[PBEsol, harmonic] hexagonal CrVO3 in P63/mmc, #194: lowest optical phonon at Γ (negative if imaginary) by PBEsol = 101 cm⁻¹, highest phonon at Γ without the LO shift by PBEsol = 669 cm⁻¹, lowest phonon among the waves that double the cell (negative if imaginary) by PBEsol = 58 cm⁻¹, most imaginary phonon (negative, or 0 if there is none) by PBEsol = -77 cm⁻¹, top of the phonon spectrum by PBEsol = 733 cm⁻¹